Simulation summary

[optB88-vdW//r2SCAN+rVV10] O-terminated TiN(111) with 1 ML O on the sites of the next N layer and H on 1/3 of the O atoms, reaction O-H* + MoF6 → O-MoF5* + HF, 0.93 nm² cell (remark: not checked against measurements): ΔE_r for forming the adsorbed products from the non-interacting reactants = -0.97 eV, overall reaction energy, separated reactants to separated products = -0.94 eV, desorption energy of the gaseous by-product = 0.03 eV
[optB88-vdW//r2SCAN+rVV10] amorphous HfO2 with 6.7 OH per nm², reaction [C4H9O3P]H* + Hf(OtBu)4 → [C4H9O3P]Hf(OtBu)3* + tBuOH (Hf(OtBu)4 = tetrakis(tert-butoxo)hafnium) at a full inhibitor layer of butylphosphonic acid (bound by BuPO3H2 + OH* → PC4H10O3* + H2O; 3.3 per nm²), less one molecule per cell,, 1.19 nm² cell (remark: not checked against measurements; crowded by its periodic images; one patch of a glass that a learned potential made): activation barrier relative to the adsorbed state = 0.84 eV
[r2SCAN] Si [Fd-3m], (211) surface, 18.9 Å slab, a cut that shares one atomic plane's atoms between the two sides, reconstructed in a cell of 3.85 × 18.84 Å, for the Si atom 1.36 Å below the outermost atom (remark: may depend on the slab's thickness; the slab may have begun to change phase, so it may depend on the thickness): partial charge from Bader analysis = -0.14 e, shortest Si-Si interatomic distance = 2.292 Å, local magnetic moment = 0.00 Bohr magnetons
[PBE0-D3(BJ)] gaseous GaEt3(thf), thf: tetrahydrofuran: R(Ga-C), central atom-ligand = 1.988 Å, R(Ga-O), central atom-ligand = 2.177 Å, q(Ga) of the central atom, IAO = 0.81 e, q(Ga) of the central atom from Bader analysis = 1.37 e
[r2SCAN] V_O near the a-Al2O3/a-SiO2 interface, 0.5 Å into the amorphous SiO2 from interface 1, at a site bonded to 1 Al + 1 Si (remark: one site in one model; shallow levels aren't counted): stable charge state at the VBM of amorphous Al2O3 = 2 e, stable charge state at the CBM of amorphous Al2O3 = 0.00 e
[PBEsol on r2SCAN geometries] Ru interstitial in a-Ta36Si14N50, relaxed from the largest voids, mean over sites (remark: the same calculation in r2SCAN missed its lab check; a learned potential made the glass; the glass settled further at some sites; single hops understate the barrier to diffusion): energy barrier of the most facile single hop = 1.29 eV, solution energy at the saddle point of the lowest-barrier hop, relative to bulk Ru = 1.62 eV
[harmonic transition-state theory on r2SCAN+rVV10//rev-vdW-DF2] the reaction Si3H8* + Cl* → SiH3SiH2SiH2* + HCl* on Co/Si-terminated CoSi(100) (remark: the same calculation in rev-vdW-DF2 missed its lab check on barriers; an adsorbate has partly split; the slab's lower magnetic state isn't used): 200 °C forward rate constant per site at unit coverages, log10(k/s⁻¹) = -0.5, 300 °C forward rate constant per site at unit coverages, log10(k/s⁻¹) = 1.9, 400 °C forward rate constant per site at unit coverages, log10(k/s⁻¹) = 3.6, log10 of the backward rate constant in site⁻¹ s⁻¹ at 300 °C and unit coverages = 6.5
[rev-vdW-DF2] reaction SiClI3* → SiI3* + Cl* on Si-terminated ZrSi2(021) (axes c < a < b) (remark: this method missed its lab check; the path may rise further; only an estimate, as no saddle converged): energy barrier for the surface reaction from the adsorbed initial state = 0.00 eV, transition-state energy relative to the gas-phase reactant = -0.91 eV
[RPBE//r2SCAN+rVV10] amorphous Si2N2O with 1.7 NH2, 3.4 OH and 3.4 NH per nm², reaction NH2* + aniline → NHPh* + NH3 (surface group's replacement), 1.18 nm² cell (remark: not checked against measurements; one patch of a glass that a learned potential made): ΔE_ads of the pre-reaction complex (negative when bound) = 0.15 eV, energy of the separated products relative to the separated reactants for the best site identified = 0.26 eV
[ωB97M-V without VV10//ωB97X-D3(BJ)] gaseous TaCl2(NMe2), name: dichloro(dimethylamido)tantalum (remark: a ground state's spin is unsure; spin-contaminated): electric dipole moment = 3.63 D
[r2SCAN+rVV10] one Al atom on free-standing monolayer h-BN with a single B vacancy whose 3 rim atoms are replaced by O, where it lands (remark: this method missed its lab check): out-of-plane distance from the center plane of the sheet = 1.75 Å
[LDA] 5-layer stack of WS2 in AbA BcB CbC BcB AbA stacking, sites lettered from the bottom, anions in capitals (remark: not checked against measurements): absolute VBM position (referenced to the vacuum above) = -5.219 eV, vacuum-aligned CBM (top-side vacuum reference) = -4.276 eV
[ωB97M-V//ωB97X-D3(BJ)] gaseous GeOI2, name: diiodooxogermanium: I 5p character of the excess-electron orbital in the relaxed anion = 38 %, Ge 4s character of the excess-electron orbital in the relaxed anion = 22 %, O 2p character of the excess-electron orbital in the relaxed anion = 20 %, Ge 4p character of the excess-electron orbital in the relaxed anion = 16 %, weight of the relaxed anion's excess-electron orbital outside the span of the occupied free-atom shells = 4 %, √⟨r²⟩ of the excess-electron orbital at the anion's equilibrium structure = 2.4 Å
[r2SCAN with half a core hole] amorphous InGaZnO4 of low density (4.75 g/cm³), O atom (of a hydroxyl; neighbours Zn at 2.09 Å (which has 4 O), Zn at 2.11 Å (4 O), In at 2.26 Å (6 O); H at 0.975 Å; 0.98 Å from the defect) at interstitial H (charge +1; as a hydroxyl; nearest metals Zn at 2.4 Å, In at 2.5 Å, Zn at 2.6 Å, Ga at 3.3 Å and Ga at 3.7 Å), 1 eV broadening, energy scale calibrated to ZnO's measured peak (remark: not checked against measurements; a learned potential made the glass): peak absorption cross section at the oxygen K edge (1st peak out of 2) = 1.39 Mb, O K-edge absorption cross section at the 2nd of 2 peaks = 0.85 Mb
[DD-r2SCAN] beta-Ga2O3 [C2/m], N on O's site, on the O site with 3 Ga neighbours at a mean 1.87 Å, net spin 1 μB at charge 0 and 0 μB at charge -1, in a metastable form at charge -1 (remark: the host also self-traps holes; such values missed their lab check): vertical transition energy for radiative hole capture, initial charge state -1 = 2.70 eV, E_abs for hole photoemission to the valence band from q = 0 (vertical) = 5.01 eV
[r2SCAN] C54 TiSi2(001) under a thin melt-quenched Ta layer, layer of 26 atoms per nm², mean of 2 samples, 157 Å² surface cell, with a the shortest axis and c the longest (remark: not checked against measurements; a learned potential made the layer; the bare face reconstructs in this cell; so thin a layer can crystallize, which makes the result depend on the cell): fraction of reflected electrons with conserved in-plane wavevector = 0.26, probability of electron reflection into another band = 0.58